## reaction HCOOH* + O* → HCOO* + OH* on the Mo(110) surface
harmonic transition-state theory on RPBE//rev-vdW-DF2 results
log10 of the forward rate constant in s⁻¹ at 200 °C, per site at unit coverages: 10.3
log10 of the forward rate constant in s⁻¹ at 300 °C, per site at unit coverages: 10.7
log10 of the forward rate constant in s⁻¹ at 400 °C, per site at unit coverages: 11.0
lg(k_rev/s⁻¹) at 300 °C, site-normalised, unit coverages: 10.9

## CH₂CCHC(a) → CHCCHC(a) + H(a) on the Ru(0001) facet
harmonic transition-state theory on rev-vdW-DF2 results
remark: this method missed its lab check on barriers
base-10 logarithm of the forward reaction rate constant in s⁻¹ at 200 °C: 9.7
base-10 logarithm of the forward reaction rate constant in s⁻¹ at 300 °C: 10.4
base-10 logarithm of the forward reaction rate constant in s⁻¹ at 400 °C: 10.8
lg(k_rev/s⁻¹) at 300 °C, site-normalised, unit coverages: 6.8